{"formula": "monoclinic Mo₅O₁₄Cl₂", "sg": "Cm, No. 8", "case": "(010) surface", "xc": "r²SCAN", "surface energy [J/m²]": 0.0}